At the HSE06+D3(BJ) level, tetragonal CaSn2Cd3O6 (P4mm) shows a calculated band gap Eg of 0.00 eV.